First-principles data

* SrCaSb (I4/mmm), at 4 GPa: BEEF-vdW (remark: without LO-TO splitting) highest phonon wavenumber at q = 0 (without LO–TO splitting) 224 1/cm
* Na$_3$BiSe$_4$ (I$\bar{4}$2m, no. 121): r²SCAN (remark: without LO-TO splitting) highest phonon wavenumber at q = 0 (without LO–TO splitting) 208 1/cm
* Ba6Se3TeS2 (C2/m): PET-OMAD-S (machine-learned potential) (remark: without LO-TO splitting) highest phonon wavenumber at q = 0 (without LO–TO splitting) 178 1/cm
* CH$_2$N$_4$ (P1, no. 1), at 4 GPa: HSE06+D3(BJ) (remark: without LO-TO splitting) highest phonon wavenumber at q = 0 (without LO–TO splitting) 3370 1/cm
* Ir$_2$CuZn (P4mm, no. 99), -1.5% uniaxial strain along [100]: GGA-PBEsol (remark: without LO-TO splitting) highest phonon wavenumber at q = 0 (without LO–TO splitting) 229 1/cm
* CdGaAsSe (R3m, no. 160): r²SCAN (remark: without LO-TO splitting) highest phonon wavenumber at q = 0 (without LO–TO splitting) 245 1/cm
* PbSc$_2$RuO$_6$ (R3, no. 146): SevenNet-l3i5 (machine-learned potential) (remark: without LO-TO splitting) highest phonon wavenumber at q = 0 (without LO–TO splitting) 575 1/cm
* LaSc$_2$N (R$\bar{3}$m, no. 166): MACE-MPA-0 (machine-learned potential) (remark: without LO-TO splitting) highest phonon wavenumber at q = 0 (without LO–TO splitting) 376 1/cm
* NbZnI4 (C2/m), on the lattice of NbCdI4: rVV10 (remark: without LO-TO splitting) highest phonon wavenumber at q = 0 (without LO–TO splitting) 196 1/cm
* AtCl$_3$ (Cmc2$_1$, no. 36): rVV10 (remark: doubtful: it relaxed to a cell whose proportions differ from the given one's by over 8%; without LO-TO splitting) highest phonon wavenumber at q = 0 (without LO–TO splitting) 291 1/cm
* magnesium fluorotitanate (R$\bar{3}$, no. 148): r²SCAN (remark: without LO-TO splitting) highest phonon wavenumber at q = 0 (without LO–TO splitting) 666 1/cm
* V$_3$C$_2$N (Immm, no. 71), +1.5% biaxial strain in the (001) plane: MACE-MPA-0 (machine-learned potential) (remark: without LO-TO splitting) highest phonon wavenumber at q = 0 (without LO–TO splitting) 668 1/cm